First-principles data

Within DFT (r2SCAN), Cu4Sc3Si4 (Immm) is found to have a plasma frequency of 3.2 eV, a Fermi-surface rms of the electron group velocity of 0.54 ×10⁶ m/s, a total density of states at E_F (spin up + spin down) of 0.20 per eV per atom, an electron–phonon coupling constant λ of 0.14, a transport electron-phonon coupling constant of 0.15 and a phonon energy at which the cumulative transport electron-phonon coupling reaches half its total of 24 meV.

Within DFT (r2SCAN), BCNiY (P4/nmm) is found to have an a-axis plasma energy of 3.5 eV and a Drude plasma energy ħω_p in the c direction of 3.2 eV.

Within DFT (r2SCAN), Zr8N5 (P-4m2) is found to have a plasma frequency of 3.2 eV, a Fermi-surface rms of the electron group velocity of 0.41 ×10⁶ m/s, a total density of states at E_F (spin up + spin down) of 0.34 per eV per atom, an electron–phonon coupling constant λ of 0.40, a transport electron-phonon coupling constant of 0.46 and a phonon energy at which the cumulative transport electron-phonon coupling reaches half its total of 24 meV.

P2Sb2Ti3Zr (P3m1) was studied in PBEsol+SOC, where its plasma frequency equals 2.1 eV, its Fermi-surface rms of the electron group velocity equals 0.31 ×10⁶ m/s, its ω_log equals 23 meV, its Allen–Dynes root-mean-square phonon frequency ω_2 equals 29 meV, its Eliashberg function moment 2∫ω α²F(ω) dω equals 110 meV² and its median phonon energy weighted by α²F(ω)/ω equals 26 meV.